Calculated properties

At the PET-OMAD-S (machine-learned potential) level, a sheet of NbWTe2S2 shows an alloy formation energy referenced to the corresponding NbWS4 and NbWTe4 sheets of -14.13 meV per atom.